First-principles data

HSE run on AgNiO2, (100) film, about 10 Å thick (on the ordered crystal's own axes), with S for the outermost O (remark: doubtful) finished: electron affinity = 4.56 eV
r2SCAN+rVV10 run on NiC4N2H8O4 [C2/m], sheet, 1 layer finished: electron affinity = 2.74 eV
rev-vdW-DF2 run on LiBa2AgP2 [P-6m2], (11-20)-oriented surface, film thickness 11.1 Å finished: electron affinity = 2.96 eV
HSE run on In3AlAs2Sb2 [P3m1], (11-20)-oriented surface, film thickness 6.6 Å finished: electron affinity = 4.08 eV